Crystal & Space group & Case & Method & Remark & Result \\
\hline
beta-CoAl & - & uniaxial strain ε = -1% along [001] & optB88-vdW & - & DOS within ~0.2 eV of E$_{F}$ 0.412 states/eV per atom; strain energy 0.887 meV/atom; axial stress under uniaxial loading (tensile positive) -2.467 GPa \\
GaAlSb2 & R-3m & - & DFT (LDA) & - & DOS within ~0.2 eV of E$_{F}$ 0.530 states/eV per atom; avg. Fermi velocity v$_{F}$ 9.093 10⁵ m/s \\
Ti2CS & P63/mmc & +2% biaxial strain in the (0001) plane, other dimensions held & PW91 & - & DOS within ~0.2 eV of E$_{F}$ 0.300 states/eV per atom; strain energy 12.70 meV/atom; mean in-plane stress (negative in compression) 7.853 GPa \\
trigonal WSiN$_{2}$ & P3m1 & using the WAlN$_{2}$ cell parameters & optB86b-vdW & - & DOS within ~0.2 eV of E$_{F}$ 0.104 states/eV per atom \\
trigonal Hf$_{2}$TiCN$_{2}$ & P$\bar{3}$m1 & - & DFT (LDA) & - & DOS within ~0.2 eV of E$_{F}$ 0.326 states/eV per atom \\
TiMoC & P3m1 & - & DFT-r2SCAN & - & DOS within ~0.2 eV of E$_{F}$ 0.456 states/eV per atom; avg. Fermi velocity v$_{F}$ 2.036 10⁵ m/s; direction-averaged Drude plasma frequency 1.677 eV; ħω_p,ab 1.593 eV; intraband plasma frequency ω$_{p}$ (E ∥ c) 1.834 eV; direction-averaged ρλ 34.85 10⁻¹⁶ Ω m² \\
rock salt NbC & - & uniaxial strain ε = +0.75% along [001] & DFT (LDA) & - & DOS within ~0.2 eV of E$_{F}$ 0.359 states/eV per atom; avg. Fermi velocity v$_{F}$ 8.197 10⁵ m/s; direction-averaged Drude plasma frequency 7.601 eV; ħω_p,ab 7.619 eV; intraband plasma frequency ω$_{p}$ (E ∥ c) 7.565 eV; direction-averaged ρλ 7.044 10⁻¹⁶ Ω m² \\
VNbCN & P3m1 & - & DFT-PBE & - & DOS within ~0.2 eV of E$_{F}$ 0.511 states/eV per atom; avg. Fermi velocity v$_{F}$ 3.652 10⁵ m/s \\
Ru5Pt & R32 & - & DFT-PBE & - & DOS within ~0.2 eV of E$_{F}$ 0.900 states/eV per atom \\
tetragonal TiTaSi$_{2}$ & P4/mmm & - & DFT-r2SCAN & - & DOS within ~0.2 eV of E$_{F}$ 0.574 states/eV per atom; direction-averaged Drude plasma frequency 6.301 eV; ħω_p,ab 6.507 eV; intraband plasma frequency ω$_{p}$ (E ∥ c) 5.867 eV; direction-averaged ρλ 8.408 10⁻¹⁶ Ω m²; resistivity–mean free path product in the basal plane 8.152 10⁻¹⁶ Ω m² \\
rhombohedral TaSiC$_{2}$ & R3m & - & optB88-vdW & - & DOS within ~0.2 eV of E$_{F}$ 0.389 states/eV per atom; avg. Fermi velocity v$_{F}$ 3.690 10⁵ m/s \\
B2 RuAl & Pm$\bar{3}$m & at a pressure of 5 GPa & DFT-PBEsol & - & DOS within ~0.2 eV of E$_{F}$ 0.754 states/eV per atom; avg. Fermi velocity v$_{F}$ 5.816 10⁵ m/s; direction-averaged Drude plasma frequency 8.010 eV; direction-averaged ρλ 5.451 10⁻¹⁶ Ω m² \\
orthorhombic Sr$_{3}$Al$_{2}$Si$_{2}$ & Immm & using the Ba$_{3}$Al$_{2}$Si$_{2}$ cell parameters & DFT-r2SCAN & - & DOS within ~0.2 eV of E$_{F}$ 0.264 states/eV per atom \\
hexagonal VNbN$_{2}$ & P$\bar{6}$m2 & using the HfNbN$_{2}$ cell parameters & DFT-PBE & - & DOS within ~0.2 eV of E$_{F}$ 0.413 states/eV per atom; avg. Fermi velocity v$_{F}$ 2.778 10⁵ m/s \\
Ni3Si & Pm-3m & -0.8% uniaxial strain along [110] & DFT-PBEsol & doubtful & DOS within ~0.2 eV of E$_{F}$ 0.451 states/eV per atom \\
fcc Cu & - & - & DFT-r2SCAN & - & DOS within ~0.2 eV of E$_{F}$ 0.284 states/eV per atom; avg. Fermi velocity v$_{F}$ 11.51 10⁵ m/s \\